{"formula": "Mo (110), bare", "case": "reaction AcOH → C2H3O* + O* + H* (in which further bonds part too; AcOH = acetic acid), cell footprint 1.12 nm²", "xc": "optB88-vdW//r2SCAN+rVV10", "remark": "r2SCAN+rVV10 missed its lab check on barriers; the adsorbed molecule has a nearly broken bond", "activation barrier (from the adsorbed state) [eV]": 0.53}
{"formula": "Be + Tl system (two neutral atoms in free space)", "case": "lowest state found, impact parameter b = 0, vs. E_cm", "xc": "scalar-relativistic LDA", "remark": "not checked against measurements; lacks spin-orbit coupling, which matters here", "distance of closest approach (at 1 eV) [Å]": 1.816, "distance of closest approach (at 3 eV) [Å]": 1.646, "distance of closest approach (at 10 eV) [Å]": 1.379, "distance of closest approach (at 30 eV) [Å]": 1.113, "distance of closest approach (at 100 eV) [Å]": 0.838, "distance of closest approach (at 300 eV) [Å]": 0.613}
{"formula": "CH3C(CH2)NH2 adsorbed on the Ni/Si termination of NiSi(111)", "xc": "optB88-vdW//rev-vdW-DF2", "remark": "the same calculation in rev-vdW-DF2 missed its lab check on binding energies", "harmonic free energy of adsorption at 10 Pa (200 °C) [eV]": -0.77, "harmonic free energy of adsorption at 10 Pa (300 °C) [eV]": -0.46, "harmonic free energy of adsorption at 10 Pa (400 °C) [eV]": -0.16}
{"formula": "B1-phase Al0.83Sc0.17N with La occupying 8.33% of cation sites", "case": "fully relaxed Al36Sc8La4N48 supercell, one special quasi-random structure", "xc": "r2SCAN+rVV10", "effective coordination number of N": 4.9, "mean bond length of N [Å]": 2.061}
{"formula": "O-vacancy defect in an a-In-Zn-O film composition of In:Zn = 1:5 (atomic)", "case": "realization no. 6 of the 150-atom cell", "xc": "HSE06 + transition-state theory with r2SCAN prefactors", "remark": "a learned potential made the glass; not checked against measurements", "log10 of the defect's diffusivity in cm²/s (at 100 °C, Fermi level at the conduction band minimum, with trapping at charge 0)": -16.2, "log10 of the defect's diffusivity in cm²/s (at 200 °C, Fermi level at the conduction band minimum, with trapping at charge 0)": -13.2, "log10 of the defect's diffusivity in cm²/s (at 300 °C, Fermi level at the conduction band minimum, with trapping at charge 0)": -11.3, "log10 of the defect's diffusivity in cm²/s (at 400 °C, Fermi level at the conduction band minimum, with trapping at charge 0)": -10.0}
{"formula": "W (110), bare", "case": "reaction nPrCOOH → C4H7O2* + H* (by C-H scission; nPrCOOH = butanoic acid), cell footprint 1.13 nm²", "xc": "r2SCAN+rVV10", "C-H distance at the transition state (a bond that the reaction breaks) [Å]": 1.52, "lower bound on the transition state's imaginary frequency [cm-1]": 950}
{"formula": "gas-phase reaction AsCl2I → AsCl2 + I", "xc": "r2SCAN-D4//PBE0-D3(BJ)", "bond dissociation enthalpy at 298 K [kJ/mol]": 188.0}
{"formula": "β-Si3N4(0001) with 6.0 NH2 and 6.0 NH per nm²", "case": "Hf atom (in H6HfN3; bonded to 3 N, and to 3 N of the surface) of the adsorbed product of the step N-HfCl(NH2)2* + NH3 → N-Hf(NH2)3* + HCl (earlier: HfCl4 binds at N-H and loses Cl as HCl, then NH3 replaces the grafted group's Cl with NH2, releasing HCl (twice)), coverage 0.67 per nm²", "xc": "r2SCAN+rVV10", "remark": "the product may have lower forms", "shortest bond length Hf-N [Å]": 2.09, "longest bond length Hf-N [Å]": 2.11, "shortest bond length Hf-N (to the surface) [Å]": 2.19, "longest bond length Hf-N (to the surface) [Å]": 2.41, "height above the adsorbate-free surface's top heavy atom [Å]": 0.8}
{"formula": "monoclinic (P21/c) Hf0.5Zr0.5O2 with Gd on 6.25% of the cation sites and compensating vacancies on 1.56% of the O sites", "case": "clamped to the polar phase's (001) plane at -2% biaxial strain, in its own lowest orientation, one quasi-random Hf15Zr15Gd2O63 cell", "xc": "r2SCAN+rVV10", "effective coordination number of Gd": 6.7, "mean bond length of Gd [Å]": 2.272, "effective coordination number of Hf": 6.5, "mean bond length of Hf [Å]": 2.105, "effective coordination number of Zr": 6.5, "mean bond length of Zr [Å]": 2.119}
{"formula": "Cu (111), bare", "case": "reaction Ru(dmbd)(CO)3 → Ru(dmbd)(CO)2* + CO* (Ru(dmbd)(CO)3 = tricarbonyl(2,3-dimethylbutadiene)ruthenium) at a full inhibitor layer of acetylacetone (enol) (bound by Hacac → C5H7O2* + ½ H2; 2.7 per nm²), less one molecule per cell,, A = 1.48 nm², P = 10 Pa", "xc": "transition-state theory on r2SCAN+rVV10", "remark": "not checked against measurements; from a constrained structure, not a true saddle; the inhibitors move aside, over an unknown barrier; with estimated vibrations", "Arrhenius activation energy of the reaction from the adsorbed state (250 °C) [eV]": 0.25, "log10 of the prefactor of the reaction from the adsorbed state in s⁻¹ (250 °C)": 11.1, "log10 of the rate constant of the reaction from the adsorbed state in s⁻¹ (250 °C)": 8.6, "log10 of the reverse rate constant in s⁻¹ (250 °C)": 6.8, "log10 of the forward rate per site in s⁻¹, ignoring the reverse reaction (250 °C)": 3.2}
{"formula": "C54 titanium disilicide", "sg": "Fddd, #70", "case": "(Cr_Ti–V_Ti) defect complex, in the most stable geometry along its diffusion pathway", "xc": "r²SCAN", "remark": "a rival form or path lies close; not checked against measurements", "relaxation volume [Å³]": -11.5}
{"formula": "gaseous FeF(CO)2", "case": "name: dicarbonylfluoroiron", "xc": "ωB97M-V//ωB97X-D3(BJ)", "remark": "not checked against measurements; unsure, as CCSD(T) disagrees; a ground state's spin is unsure; spin-contaminated", "adiabatic electron affinity [eV]": 1.64}
{"formula": "TiN(100) (clean surface)", "case": "reaction iPrOH → OiPr* + H* (by O-H scission, with the H going to the surface's N; iPrOH = isopropanol), cell footprint 1.16 nm²", "xc": "r2SCAN+rVV10", "H-N distance at the transition state (a bond that the reaction forms) [Å]": 1.26, "O-H distance at the transition state (a bond that the reaction breaks) [Å]": 1.27, "lower bound on the transition state's imaginary frequency [cm-1]": 1066, "zero-point correction to the transition-state energy (relative to the separated reactants) [eV]": -0.13}
{"formula": "gaseous Y(EtCp)2", "case": "name: bis(ethylcyclopentadienyl)yttrium", "xc": "binary-encounter-Bethe (BEB) theory on Hartree-Fock orbitals with an ωB97M-V threshold", "remark": "not checked against measurements; Hartree-Fock's electronic state may differ from DFT's", "peak total electron-impact ionization cross section [Å²]": 36.7, "electron energy at the peak of the ionization cross section [eV]": 70}
{"formula": "gaseous V(OMe)4", "case": "name: tetramethoxovanadium", "xc": "ωB97M-V without VV10//ωB97X-D3(BJ)", "remark": "not checked against measurements", "mean static electronic polarizability [Å³]": 16.2}
{"formula": "gas-phase dissociative ionization e⁻ + Ta(NtBu)(NMe2)2 → Ta(NMe2)2⁺ + NtBu + 2 e⁻", "xc": "r2SCAN-D4//ωB97X-D3(BJ)", "remark": "not checked against measurements; a ground state's spin is unsure", "thermochemical threshold energy at 0 K [eV]": 11.46}